formula & symmetry & case & theory & remark & result \\
\hline
monoclinic PbNi$_{3}$Hf$_{4}$O$_{12}$ & Pm & - & PBE+U & - & cell length a 5.445 Å; b 7.940 Å; length of lattice vector c 5.616 Å; ∠(a, c) of the conventional cell 90.40 degrees \\
orthorhombic HFeS$_{2}$ & Cmcm & pressure: 9 GPa & PBEsol & doubtful & cell length a 3.232 Å; b 14.41 Å; length of lattice vector c 4.280 Å; theoretical density 4.030 g/cc; average nearest-neighbour interatomic distance 1.873 Å; distance from hydrogen to the closest atom in its first coordination shell 1.585 Å \\